Simulation summary

[r2SCAN+rVV10] h-BN-like GaN with 8.33% B substitution on the cation sublattice, layers constrained to be planar, stress-free, one quasi-random Ga44B4N48 cell: Ga effective coordination number = 3.4, mean bond length around Ga = 1.914 angstrom, B effective coordination number = 3.0, mean bond length around B = 1.510 angstrom, N effective coordination number = 2.8, mean bond length around N = 1.810 angstrom
[r2SCAN+rVV10] layered hexagonal GaN with Zr donors on 18.8% of the cation sublattice and compensating metal-site vacancies on 6.25% of it, flat layers imposed, stress-free, one quasi-random Ga36Zr9N48 cell: Ga effective coordination number = 3.6, mean bond length around Ga = 1.952 angstrom, Zr effective coordination number = 4.2, mean bond length around Zr = 2.089 angstrom, N effective coordination number = 3.5, mean bond length around N = 1.978 angstrom
[r2SCAN+rVV10] layered hexagonal (held flat) GaN with La on 16.7% of the cation sites, stress-free, one quasi-random Ga40La8N48 cell: Ga effective coordination number = 3.5, mean bond length around Ga = 1.950 angstrom, La effective coordination number = 4.4, mean bond length around La = 2.372 angstrom, N effective coordination number = 3.1, mean bond length around N = 1.956 angstrom
[r2SCAN+rVV10] rocksalt (RS) GaN supercell with 6.25 substitutional Ca atoms per 100 cation sites and 2.08 compensating vacancies per 100 N sites, stress-free, one quasi-random Ga45Ca3N47 cell: Ga effective coordination number = 5.2, mean bond length around Ga = 2.075 angstrom, Ca effective coordination number = 5.9, mean bond length around Ca = 2.346 angstrom, N effective coordination number = 5.2, mean bond length around N = 2.082 angstrom